Simulation summary

PBEsol run on polar orthorhombic (Pca21) HfO2 with Sm on 12.5% of the cation sites and compensating vacancies on 3.12% of the O sites, stress-free, one quasi-random Hf28Sm4O62 cell, uniform polarization reversal with the polar and spacer layers swapping roles (remark: the same calculation in r2SCAN+rVV10 missed its lab check; real films switch at far lower fields) finished: intrinsic coercive field from the path's steepest slope (forward) = 9.3 MV/cm, intrinsic coercive field from the path's steepest slope (backward) = 1.3 MV/cm
PBE0-D3(BJ)//ωB97X-D3(BJ) run on the gas-phase ligand exchange AlF3 + Al(CH3)2Cl → AlClF2 + Al(CH3)2F (remark: not checked against measurements) finished: reaction enthalpy at 298 K = 0.5 kJ/mol
r2SCAN run on RuAl (Pm-3m), free-standing 3.13 nm thick (100) film, 21 atomic layers, both faces Al-terminated, 300 K, current along [010], by projection on atomic spheres finished: share of the ballistic conductance carried by surface states (over 75% of their weight within 5 Å of the surface) = 0.0 %
LDA run on rutile TiO2 with 2 Ga for Ti and 1 O vacancy in 8 formula units, lowest arrangement found, (110) film at -2% biaxial strain, space group Cm (remark: not checked against measurements; for one orientation of the dopants) finished: strain energy relative to the stress-free cell = 42.1 meV per formula unit, mean in-plane stress (positive if tensile) = -11.3 GPa
r2SCAN-D4//ωB97X-D3(BJ) run on gas-phase ion-pair formation e⁻ + ZnMe(OPh) → ZnMe⁺ + OPh⁻ + e⁻ (remark: not checked against measurements) finished: thermochemical threshold energy at 0 K = 8.32 eV
r2SCAN+rVV10 run on orthorhombic antipolar HfO₂ (space group No. 61, Pbca) containing silicon on 18.8% of its cation sites, stress-free, Hf₂₆Si₆O₆₄ SQS supercell, one configuration finished: effective coordination number of Si = 4.5, mean bond length of Si = 1.718 Å, effective coordination number of Hf = 6.5, mean bond length of Hf = 2.121 Å, effective coordination number of O = 2.6, mean bond length of O = 1.983 Å
r2SCAN run on polar Pca2₁ phase of ZrO₂ with 6.25 cat.% Y and compensating vacancies on 1.56% of O sites, the Y filling adjacent cation planes perpendicular to b in turn, stress-free Zr₃₀Y₂O₆₃ supercell, uniform polarization switching with interchange of the polar and nonpolar layers (remark: the same calculation in r2SCAN+rVV10 missed its lab check; real films switch at far lower fields) finished: intrinsic coercive field from the path's steepest slope (forward) = 7.4 MV/cm, intrinsic coercive field from the path's steepest slope (backward) = 6.2 MV/cm
ωB97M-V/SMD//B3LYP-D4 with 12 explicit outer waters run on aqueous equilibrium [Al(H2O)6]³⁺ + C6H6NO6³⁻ ⇌ [Al(C6H6NO6)(H2O)2] + 4 H2O, ligand, in any protonation state: nitrilotriacetate (remark: this method missed its lab check; the method's mean absolute error on like measurements is 1.8 log units) finished: log10 of the binding constant at 25 °C = 22.7, standard Gibbs energy of reaction at 25 °C = -129.3 kJ/mol
r2SCAN-D4/SMD//B3LYP-D4 with no outer waters and a literature proton hydration energy run on the aqueous equilibrium [Ga(NH3)2(H2O)4]³⁺ ⇌ [Ga(NH3)2(OH)(H2O)3]²⁺ + H⁺ (remark: the same calculation in ωB97M-V/SMD missed its lab check; the method's mean absolute error on like measurements is 4.0 log units) finished: pKa at 25 °C = -1.5
HSE06 run on InGaZnO4 (P2/m), interstitial N, with its cations ordered, net spin 1 μB at charge +2 and 2 μB at charge +1, in a metastable form at charge +2 (remark: one charge is never the lowest (negative U); from an extrapolated curve; such values missed their lab check) finished: relaxation energy (charge +2, from the geometry of charge +1) = 1.51 eV, Huang Rhys factor (charge +2, from the geometry of charge +1) = 49
rev-vdW-DF2 run on the reaction SiFCH3* → SiCH3* + F* on Si-terminated NiSi2(111) (remark: this method missed its lab check) finished: activation barrier from the adsorbed reactant = 0.51 eV
ωB97M-V/SMD//B3LYP-D4 run on aqueous-phase scission of the silicon–oxygen bond in Si(OH)₂F-OSi(OH)₃ (a molecular model for SiO₂) by H₂SO₄, microsolvated by 3 additional H2O, c(preassociated etchant) = 1 mol/L, associative path (remark: this method missed its lab check) finished: gas-phase electronic part of the Gibbs energy barrier at 25 °C = -60.0 kJ/mol, continuum solvation part of the Gibbs energy barrier at 25 °C = 51.2 kJ/mol, zero-point part of the Gibbs energy barrier at 25 °C = 12.4 kJ/mol, thermal enthalpy part of the Gibbs energy barrier at 25 °C = -7.0 kJ/mol, entropic (-TΔS) part of the Gibbs energy barrier at 25 °C = 74.5 kJ/mol
r2SCAN ΔSCF on r2SCAN+rVV10 geometries run on clean Ru(0001) surface, N atom (bonded to H, C and N, and to Ru of the surface) of intact adsorbed 1,2,4-triazole, surface coverage 0.99 nm⁻² (remark: its lab check passed, but had no case like this) finished: core-level N 1s binding energy (from the Fermi level, calibrated to one measured line) = 400.61 eV
ωB97M-V//ωB97X-D3(BJ) run on gas-phase dissociation SnMe(NMe2)2 → SnMe(NMe2) + NMe2 (remark: not checked against measurements) finished: bond dissociation energy at 0 K = 1.01 eV
r2SCAN+rVV10 run on α-cristobalite SiO2(101) with 4.9 single silanols per nm², etch step (*O)2SiF2 + CH2F2(g) → (*O)SiF3 + *OCH2F (CH2F2 breaking the Si-O back bond; once the site has reacted with 1 HF), 1.63 nm² cell (remark: this method missed its lab check on barriers) finished: activation barrier (from the adsorbed state) = 2.28 eV, transition-state energy (relative to the separated reactants) = 1.93 eV, reverse barrier = 2.08 eV, overall barrier (largest rise from any state to a later one) = 2.28 eV
HSE06 on r2SCAN geometries run on amorphous indium-zinc oxide (1:2 In:Zn), Zn atom (bonded to 4 O at 1.89 to 2.01 Å), non-defective cell, melt-quench realization 2 (remark: such values missed their lab check; a learned potential made the glass) finished: quadrupole coupling C_Q of ⁶⁷Zn = 20.4 MHz
ωB97M-V without VV10//ωB97X-D3(BJ) run on gaseous HfS2, name: hafnium disulfide finished: dipole moment = 7.13 D
r2SCAN-D4//ωB97X-D3(BJ) run on gaseous C2F3, name: trifluorovinyl radical (remark: this method's mean absolute error is over its lab check's limit) finished: adiabatic electron affinity = 2.10 eV
r2SCAN+rVV10 run on t-Hf₀.₅Zr₀.₅O₂ (100) slab in vacuum (P42/nmc, 8 cation layers), bare 2×1 slab, Hf and Zr on alternating cation planes, indices based on a 3.6 × 3.6 × 5.2 Å unit cell (remark: not checked against measurements; it may have no barrier to the lower form; only metastable) finished: mean bond length in cation layer 1 (counted from the face with the higher vacuum level) = 2.048 Å, mean bond length in cation layer 2 (counted from the face with the higher vacuum level) = 2.140 Å, mean bond length in cation layer 3 (counted from the face with the higher vacuum level) = 2.146 Å, mean bond length in cation layer 4 (counted from the face with the higher vacuum level) = 2.143 Å, mean bond length in cation layer 5 (counted from the face with the higher vacuum level) = 2.142 Å, mean bond length in cation layer 6 (counted from the face with the higher vacuum level) = 2.167 Å
ωB97M-V//r2SCAN+rVV10 run on amorphous MoO₃ with 4.1 × 10¹⁴ OH/cm² (model of Mo native oxide), reaction MoOF4 → MoOF3* + F*, A = 1.46 nm² per cell (remark: r2SCAN+rVV10 missed its lab check on barriers; from a constrained structure, not a true saddle; one patch of a glass that a learned potential made) finished: activation barrier (from the adsorbed state) = 1.24 eV, transition-state energy (relative to the separated reactants) = 0.32 eV
rev-vdW-DF2 run on Si(CH3)(N(C(CH3)(NCH(CH3)2))(CH(CH3)2)) adsorbed on Co(0001) (remark: this method missed its lab check) finished: formation energy (against CH4(g), SiH4(g), NH3(g) and H2(g)) = 4.64 eV
r2SCAN run on amorphous In-Ga-Zn oxide (In:Ga:Zn = 1:2:1), O atom (bonded to 1 In and 3 Zn; 2.46 Å from the defect) at an O vacancy holding two H (charge 0; as two H on metals; the missing O was bonded to 1 In, 2 Ga and 1 Zn; nearest metals Ga at 1.8 Å, Ga at 2.1 Å, In at 2.1 Å, Zn at 2.6 Å and Zn at 3.6 Å) (remark: not checked against measurements; a learned potential made the glass; with the core hole its sign may differ) finished: initial-state O 1s binding-energy shift (relative to its element's mean in the defect-free film) = -0.06 eV, initial-state O 1s binding-energy shift (relative to the same atom without the defect) = 0.05 eV
ωB97M-V without VV10//ωB97X-D3(BJ) run on gaseous Mo(OEt), name: ethoxomolybdenum (remark: not checked against measurements) finished: mean static electronic polarizability = 14.1 Å³
rev-vdW-DF2 run on decomposition of surface-bound SiH₂CH₃ to surface-bound SiHCH₃ and hydrogen adatom on Ni(111) (remark: this method missed its lab check) finished: activation barrier from the adsorbed reactant = 0.01 eV
r2SCAN run on rutile titanium dioxide, point defect As_Ti (remark: this charge state isn't settled) finished: Bader charge of the As atom (defect charge +1) = 2.92 e, Bader charge of the As atom (defect charge -1) = 2.01 e
r2SCAN run on copper (No. 225), [111] tensile test at a constant confining pressure of 4 GPa, other stresses relaxed, stress and strain measured from the hydrostatically compressed state (remark: past the first instability in r2SCAN) finished: transverse strain (along [1-10], at 12.5% tensile strain) = -2.2 %, transverse strain (along [1-10], at 15% tensile strain) = -2.5 %, transverse strain (along [1-10], at 17.5% tensile strain) = -2.7 %, transverse strain (along [1-10], at 18.1% tensile strain) = -2.8 %, transverse strain (along [1-10], at 18.8% tensile strain) = -2.8 %, transverse strain (along [1-10], at 20% tensile strain) = -2.9 %
harmonic transition-state theory on rev-vdW-DF2 run on Ta(NH)Cl₄* → Ta(NH)Cl₃* + Cl* on the N-terminated ε-TaN(10-11) surface (remark: this method missed its lab check on barriers; the path may not begin at the reactant's pose) finished: log10 of the backward rate constant in s⁻¹ (300 °C, per site at unit coverages) = 1.1
PBE0-D3(BJ)//ωB97X-D3(BJ) run on gas-phase reaction In(CH₃)₃ + N₂H₄ → In(NH₂NH)(CH₃)₂ + CH₄ finished: reaction enthalpy at 298 K = -43.0 kJ/mol
HSE06 run on Sn_S point defect in suspended monolayer 2H-MoS₂ (remark: a lower bound, as the guest's own compounds aren't counted; not checked against measurements) finished: formation energy when neutral (Mo-rich, with Sn from α-Sn) = 1.47 eV, formation energy when neutral (S-rich, with Sn from α-Sn) = 2.93 eV
transition-state theory on r2SCAN+rVV10 run on β-Si3N4(0001) with 6.0 NH2 and 6.0 NH per nm², reaction N-H* + SiMe3(NHSiMe3) → N-SiMe3* + SiMe3(NH2) (first ligand exchange), 1.50 nm² cell (remark: this method missed its lab check on barriers) finished: log10 of the rate constant of crossing the barrier in s⁻¹ (from the adsorbed state, 100 °C) = -16.4, log10 of the rate constant of crossing the barrier in s⁻¹ (from the adsorbed state, 200 °C) = -10.6, log10 of the rate constant of crossing the barrier in s⁻¹ (from the adsorbed state, 300 °C) = -6.8, log10 of the rate constant of crossing the barrier in s⁻¹ (from the adsorbed state, 400 °C) = -4.1
LAK + Boltzmann transport with a constant mean free path run on Y₃Pd₂ (No. 148), at the r2SCAN equilibrium geometry (remark: the same calculation in r2SCAN missed its lab check; a lower, magnetic state may exist) finished: apparent carrier density from the size of the mean Hall coefficient at 295 K = 10.6 ×10²² cm⁻³, Hall mobility at 295 K per nm of mean free path = 0.211 cm²/(V s)
scalar-relativistic ωB97M-V run on an isolated pair of neutral Mo and Pb atoms, lowest electronic state found, relative to the separate atoms (remark: not checked against measurements) finished: interaction energy (0.9 Å apart) = 462.3 eV, interaction energy (1 Å apart) = 292.4 eV